DFT results

CsNa2AuO2 (Pnnm) was studied in r2SCAN shifted to the HSE06 gap, where its n(0) equals 1.91, its ε∞ equals 3.64, its refractive index n (λ = 589 nm) equals 1.97, its Δn(λ → ∞) equals 0.103, its 589 nm birefringence equals 0.122 and its reciprocal dispersive power equals 18.

Within r2SCAN+rVV10 shifted to the HSE06 gap, triclinic C₅H₈N₄O₆ (P1̄) is found to have a n(0) of 1.76, an ε∞ of 3.11, a refractive index n (λ = 589 nm) of 1.83, a Δn(λ → ∞) of 0.523, a 589 nm birefringence of 0.636 and a reciprocal dispersive power of 11.

Within r2SCAN+rVV10 shifted to the HSE06 gap, Cs2K2ZnSb2 (R-3m) is found to have a n(0) of 2.35, an ε∞ of 5.52, a refractive index n (λ = 589 nm) of 3.03, a Δn(λ → ∞) of 0.551, a 589 nm birefringence of 1.199 and a photon energy at which the direct absorption coefficient reaches 1 μm⁻¹ of 2.04 eV.

Within r2SCAN+U shifted to the HSE06 gap, K3CuNi2F9 (C2/m) is found to have a n(0) of 1.49, an ε∞ of 2.23, a refractive index n (λ = 589 nm) of 1.50, a Δn(λ → ∞) of 0.034, a 589 nm birefringence of 0.038 and a reciprocal dispersive power of 65.

Within r2SCAN+U shifted to the HSE06 gap, tetragonal Li₂CeNpF₈ (I4̄) is found to have a n(0) of 1.53, an ε∞ of 2.33, a refractive index n (λ = 589 nm) of 1.54, a Δn(λ → ∞) of 0.033, a 589 nm birefringence of 0.038 and a reciprocal dispersive power of 58.

Within r2SCAN+U shifted to the HSE06 gap, monoclinic Cr₂(PO₄)I (P2₁/c) is found to have a n(0) of 1.93, an ε∞ of 3.73, a refractive index n (λ = 589 nm) of 1.98, a Δn(λ → ∞) of 0.095, a 589 nm birefringence of 0.116 and a reciprocal dispersive power of 25.

Within r2SCAN shifted to the HSE06 gap+SOC, rhombohedral AgIrTe₂ (R3̄m) is found to have a n(0) of 3.43, an ε∞ of 11.7, a refractive index n (λ = 589 nm) of 3.95, a Δn(λ → ∞) of 0.052, a 589 nm birefringence of 0.429 and a photon energy at which the direct absorption coefficient reaches 1 μm⁻¹ of 1.47 eV.

tetragonal Fr₂SrTa₂O₇ (I4/mmm) was studied in r2SCAN shifted to the HSE06 gap, where its n(0) equals 1.99, its ε∞ equals 3.96, its refractive index n (λ = 589 nm) equals 2.03, its Δn(λ → ∞) equals 0.041, its 589 nm birefringence equals 0.041 and its reciprocal dispersive power equals 33.

ZnSb2O6 (P-31m) was studied in r2SCAN shifted to the HSE06 gap, where its n(0) equals 1.94, its ε∞ equals 3.75, its refractive index n (λ = 589 nm) equals 1.97, its Δn(λ → ∞) equals 0.075, its 589 nm birefringence equals 0.072 and its reciprocal dispersive power equals 34.

Rb2CuF6 (I4/mmm) was studied in r2SCAN shifted to the HSE06 gap, where its n(0) equals 1.67, its ε∞ equals 2.79, its refractive index n (λ = 589 nm) equals 2.03, its Δn(λ → ∞) equals 0.046, its 589 nm birefringence equals 0.449 and its photon energy at which the direct absorption coefficient reaches 1 μm⁻¹ equals 2.07 eV.

trigonal CaUNbO₆ (P3̄1c) was studied in r2SCAN+U shifted to the HSE06 gap, where its n(0) equals 2.05, its ε∞ equals 4.22, its refractive index n (λ = 589 nm) equals 2.11, its Δn(λ → ∞) equals 0.231, its 589 nm birefringence equals 0.256 and its reciprocal dispersive power equals 28.

monoclinic PrHo₃S₆ (P2₁/m) was studied in r2SCAN shifted to the HSE06 gap, where its n(0) equals 2.50, its ε∞ equals 6.23, its refractive index n (λ = 589 nm) equals 2.67, its Δn(λ → ∞) equals 0.025, its 589 nm birefringence equals 0.036 and its photon energy at which the direct absorption coefficient reaches 1 μm⁻¹ equals 2.46 eV.

Within r2SCAN+U+rVV10 shifted to the HSE06 gap, Co(OH)Cl (P63mc) is found to have a n(0) of 1.86, an ε∞ of 3.45, a refractive index n (λ = 589 nm) of 1.89, a Δn(λ → ∞) of 0.001, a 589 nm birefringence of 0.002 and a reciprocal dispersive power of 39.

Within r2SCAN shifted to the HSE06 gap, Ca2SnS3 (Immm) is found to have a n(0) of 2.79, an ε∞ of 7.79, a refractive index n (λ = 589 nm) of 4.11, a Δn(λ → ∞) of 0.605, a 589 nm birefringence of 3.082 and a photon energy at which the direct absorption coefficient reaches 1 μm⁻¹ of 1.98 eV.

trigonal GdAg₂FeO₄ (P3̄m1) was studied in r2SCAN+U shifted to the HSE06 gap, where its n(0) equals 2.32, its ε∞ equals 5.40, its refractive index n (λ = 589 nm) equals 2.51, its Δn(λ → ∞) equals 0.135, its 589 nm birefringence equals 0.226 and its photon energy at which the direct absorption coefficient reaches 1 μm⁻¹ equals 2.43 eV.

Li2Ni3GaO8 (C2/m) was studied in r2SCAN+U shifted to the HSE06 gap, where its n(0) equals 2.45, its ε∞ equals 6.02, its refractive index n (λ = 589 nm) equals 2.70, its Δn(λ → ∞) equals 0.202, its 589 nm birefringence equals 0.245 and its photon energy at which the direct absorption coefficient reaches 1 μm⁻¹ equals 2.33 eV.

Within r2SCAN+rVV10 shifted to the HSE06 gap, tetragonal BaSe₂S (P4̄2₁m) is found to have a n(0) of 2.55, an ε∞ of 6.50, a refractive index n (λ = 589 nm) of 2.81, a Δn(λ → ∞) of 0.171, a 589 nm birefringence of 0.283 and a photon energy at which the direct absorption coefficient reaches 1 μm⁻¹ of 2.21 eV.

LiBiAs2O7 (C2) was studied in r2SCAN shifted to the HSE06 gap, where its n(0) equals 1.92, its ε∞ equals 3.67, its refractive index n (λ = 589 nm) equals 1.96, its Δn(λ → ∞) equals 0.040, its 589 nm birefringence equals 0.043 and its reciprocal dispersive power equals 29.

Within r2SCAN+rVV10 shifted to the HSE06 gap, Sr3Se2S (Immm) is found to have a n(0) of 2.14, an ε∞ of 4.59, a refractive index n (λ = 589 nm) of 2.24, a Δn(λ → ∞) of 0.001, a 589 nm birefringence of 0.002 and a reciprocal dispersive power of 16.

Al2Te4O11 (P21/c) was studied in r2SCAN shifted to the HSE06 gap, where its n(0) equals 1.97, its ε∞ equals 3.89, its refractive index n (λ = 589 nm) equals 2.03, its Δn(λ → ∞) equals 0.070, its 589 nm birefringence equals 0.082 and its reciprocal dispersive power equals 25.

Within r2SCAN+U shifted to the HSE06 gap, monoclinic MnInVF₆ (C2) is found to have a n(0) of 1.61, an ε∞ of 2.58, a refractive index n (λ = 589 nm) of 1.64, a Δn(λ → ∞) of 0.039, a 589 nm birefringence of 0.050 and a reciprocal dispersive power of 23.

monoclinic PbCuPuS₃ (P2₁/m) was studied in r2SCAN shifted to the HSE06 gap, where its n(0) equals 2.84, its ε∞ equals 8.07, its refractive index n (λ = 589 nm) equals 3.36, its Δn(λ → ∞) equals 0.208, its 589 nm birefringence equals 0.577 and its photon energy at which the direct absorption coefficient reaches 1 μm⁻¹ equals 1.96 eV.

Within r2SCAN+rVV10 shifted to the HSE06 gap, NaHgPS4 (I-4) is found to have a n(0) of 2.18, an ε∞ of 4.76, a refractive index n (λ = 589 nm) of 2.30, a Δn(λ → ∞) of 0.097, a 589 nm birefringence of 0.091 and a reciprocal dispersive power of 13.

Within r2SCAN shifted to the HSE06 gap, stillwellite-type NdSiBO₅ (P3₁) is found to have a n(0) of 1.75, an ε∞ of 3.08, a refractive index n (λ = 589 nm) of 1.77, a Δn(λ → ∞) of 0.021, a 589 nm birefringence of 0.023 and a reciprocal dispersive power of 68.

orthorhombic silicon nitride imide (Cmc2₁) was studied in r2SCAN shifted to the HSE06 gap, where its n(0) equals 1.85, its ε∞ equals 3.43, its refractive index n (λ = 589 nm) equals 1.87, its Δn(λ → ∞) equals 0.041, its 589 nm birefringence equals 0.042 and its reciprocal dispersive power equals 57.

C8H8ClCuN2 (P-1) was studied in r2SCAN+rVV10 shifted to the HSE06 gap, where its n(0) equals 1.78, its ε∞ equals 3.18, its refractive index n (λ = 589 nm) equals 1.83, its Δn(λ → ∞) equals 0.370, its 589 nm birefringence equals 0.408 and its reciprocal dispersive power equals 25.

CsCo2PuCl8 (R32) was studied in r2SCAN+U+rVV10 shifted to the HSE06 gap, where its n(0) equals 1.70, its ε∞ equals 2.90, its refractive index n (λ = 589 nm) equals 1.73, its Δn(λ → ∞) equals 0.037, its 589 nm birefringence equals 0.040 and its reciprocal dispersive power equals 44.

Within r2SCAN shifted to the HSE06 gap, KAu(SO4)2 (C2/c) is found to have a n(0) of 1.83, an ε∞ of 3.33, a refractive index n (λ = 589 nm) of 1.89, a Δn(λ → ∞) of 0.332, a 589 nm birefringence of 0.420 and a reciprocal dispersive power of 14.

tetragonal RbAuH₃ (I4/mmm) was studied in r2SCAN shifted to the HSE06 gap, where its n(0) equals 2.16, its ε∞ equals 4.68, its refractive index n (λ = 589 nm) equals 2.34, its Δn(λ → ∞) equals 0.214, its 589 nm birefringence equals 0.327 and its reciprocal dispersive power equals 7.6.

C18H20N2 (P21/c) was studied in r2SCAN+rVV10 shifted to the HSE06 gap, where its n(0) equals 1.79, its ε∞ equals 3.21, its refractive index n (λ = 589 nm) equals 1.84, its Δn(λ → ∞) equals 0.304, its 589 nm birefringence equals 0.348 and its reciprocal dispersive power equals 21.

YVO3 (P63cm) was studied in r2SCAN+U shifted to the HSE06 gap, where its n(0) equals 2.10, its ε∞ equals 4.41, its refractive index n (λ = 589 nm) equals 2.23, its Δn(λ → ∞) equals 0.060, its 589 nm birefringence equals 0.175 and its photon energy at which the direct absorption coefficient reaches 1 μm⁻¹ equals 2.35 eV.

Within r2SCAN+rVV10 shifted to the HSE06 gap, YPSe3S (P-1) is found to have a n(0) of 2.49, an ε∞ of 6.20, a refractive index n (λ = 589 nm) of 2.67, a Δn(λ → ∞) of 0.188, a 589 nm birefringence of 0.219 and a photon energy at which the direct absorption coefficient reaches 1 μm⁻¹ of 2.79 eV.